Calculated properties

When the reaction AlCpCl* → Al(Cp)* + Cl* on Al-terminated Al3Ti(110) is calculated with harmonic transition-state theory on RPBE//rev-vdW-DF2, the log10(k_f/s⁻¹) at 200 °C is 10.7, the log10(k_f/s⁻¹) at 300 °C is 11.0, the log10(k_f/s⁻¹) at 400 °C is 11.3 and the log10 of the backward rate constant in site⁻¹ s⁻¹ at 300 °C and unit coverages is 11.2.

When the initial uptake of tetrakis(tert-butoxo)hafnium with no inhibitor on clean (111) surface of copper in comparison with amorphous HfO2 bearing 6.7 OH per square nanometer (precursor pressure at the surface 10 Pa) is calculated with transition-state theory on r2SCAN+rVV10 (no better than guessing on published processes) (remark: this method missed its lab check on sticking probabilities; first steps on ideal surfaces, not a film's selectivity; one patch of a glass that a learned potential made; this approach missed its lab check on selectivity), the lg of the substrate-to-substrate uptake rate ratio, Cu(111) divided by HfO2, T = 150 °C is 0.0 and the lg of the substrate-to-substrate uptake rate ratio, Cu(111) divided by HfO2, T = 250 °C is -1.0.

When RuO4 adsorbed on amorphous SiO2 with 4.1 F per nm² (coverage 0.69 per nm², intact) is calculated with r2SCAN+rVV10 (remark: not checked against measurements; one small patch, and a learned potential made the glass; the surface is metastable, as it has a lower form), the energy of adsorption, negative when adsorption is favorable is -0.51 eV.

We ran r2SCAN+rVV10 on Ca/Zr co-substituted GaN in the layered hexagonal phase, kept flat, with cation-site fractions of 12.5% and 12.5%, respectively (σ = 0, single SQS configuration, Ga36Ca6Zr6N48) (remark: not checked against measurements) and found that its lattice parameter a is 3.448 angstrom and its unit-cell edge c is 4.696 angstrom.

When an O atom (bonded to 3 In and 1 Zn; 3.23 Å from the defect) at interstitial H (charge -1; as H on metal; nearest metals In at 1.8 Å, Zn at 1.9 Å, In at 2.7 Å, Zn at 2.8 Å and Zn at 3.6 Å) in amorphous oxide with a metal composition of In:Ga:Zn = 5:1:3 is calculated with r2SCAN (remark: such values missed their lab check; a learned potential made the glass; usually not the lowest form at this charge), the ¹⁷O quadrupole coupling constant (C_Q) is 1.71 MHz and the quadrupolar asymmetry parameter η_Q is 0.69.

When gaseous AsClBr2⁻ (doublet, anion of: dibromochloroarsine) is calculated with ωB97X-D3(BJ), the zero-point vibrational energy (ZPVE) is 0.059 eV.

We ran r2SCAN+rVV10 on the etch step *AlCl + *OH + HF(g) + HF(g) → *AlCl-F + HF(g) + H2O(g) (HF turning OH into H2O, with a second HF as the proton's relay) on chlorinated α-Al2O3(0001), with 5.1 terminal Cl and 5.1 bridging OH per nm² (1.37 nm² cell) and found that its Al-F distance at the transition state (a bond that the reaction forms) is 1.85 Å, its F-H distance at the transition state (a bond that the reaction forms) is 1.11 Å, its O-H distance at the transition state (a bond that the reaction forms) is 1.13 Å, its F-H distance at the transition state (a bond that the reaction breaks, shorter of two) is 1.18 Å, its F-H distance at the transition state (a bond that the reaction breaks, longer of two) is 1.23 Å and its O-Al distance at the transition state (a bond that the reaction breaks, shortest of 3) is 1.93 Å.

When F_Ta in TaSi2(10-12) (Si-terminated, site depth 1.2 Å) (F does not stay on-site when relaxed) is calculated with BEEF-vdW on rescaled rev-vdW-DF2 geometries (remark: the same calculation in rev-vdW-DF2 missed its lab check on pure metals; metastable, as the impurity lies over 1 eV lower away from the site), the substitution energy of F for Ta (F referenced to gas-phase HF minus ½ H2, Ta to solid Ta) is 2.09 eV and the energy of segregation from the corresponding site 4.2 Å deep to this site (negative if favorable) is -2.45 eV.

When the initial uptake of methylsilane with no inhibitor on bare Si(100), with buckled dimers (p(2×2)) versus amorphous Si2N2O with 1.7 NH2, 3.4 OH and 3.4 NH per nm² (precursor pressure at the surface 10 Pa) is calculated with transition-state theory on optB88-vdW//r2SCAN+rVV10 (no better than guessing on published processes) (remark: r2SCAN+rVV10 missed its lab check on sticking probabilities; first steps on ideal surfaces, not a film's selectivity; one patch of a glass that a learned potential made; the slab has a lower form; this approach missed its lab check on selectivity; uptake on bare Si may be too low), the log10 uptake rate ratio (bare Si to Si2N2O) at 400 °C is 8.2 and the log10 uptake rate ratio (bare Si to Si2N2O) at 500 °C is 7.0.

We ran scalar-relativistic MP2 on an isolated pair of neutral N and Kr atoms (lowest electronic state found, classical scattering by the repulsive part of the potential, by centre-of-mass energy) (remark: not checked against measurements; less sure, as one determinant describes the pair poorly) and found that its transport cross-section σ_tr at E = 1000 eV is 0.688 Å² and its transport cross-section σ_tr at E = 3000 eV is 0.300 Å².

When the gas-phase dissociative electron attachment e⁻ + PbOF → PbO⁻ + F is calculated with B2GP-PLYP-D3(BJ)//ωB97X-D3(BJ) (remark: not checked against measurements), the thermodynamic energy threshold E_thr at 0 K is 1.79 eV.

We ran r2SCAN+rVV10 on (Y, Ta) co-doped monoclinic HfO2 (P21/c) with 6.25% Y and 6.25% Ta on the cation sites (σ = 0, single SQS configuration, Hf28Y2Ta2O64) (remark: not checked against measurements) and found that its Hill bulk modulus, B_H is 183 GPa and its VRH shear modulus is 100 GPa.